DFT results

With ωB97M(2) with measured sublimation enthalpies and rev-vdW-DF2's formation energy of the solid, we obtain for TiSi$_2$ deposition via 8 Ti(CH$_3$)Cl$_3$(g) + 2 SiH$_4$(g) → TiSi$_2$(s) + 3 TiCl$_4$(g) + 4 TiCl$_3$(g) + 8 CH$_4$(g) (remark: the same calculation in ωB97M-V missed its lab check) a heat of reaction at 298 K (ΔH) of -4.82 eV.

With ωB97M-V with measured sublimation enthalpies, we obtain for the reaction Ir(EtCp)(chd)(g) + 3/4 O2(g) → Ir(s) + cyclo[C(CHCH3)CHCHCHCH](g) + C6H6(g) + 3/2 H2O(g) (chd: 1,3-cyclohexadiene) (remark: this method missed its lab check) a heat of reaction at 298 K (ΔH) of -2.96 eV.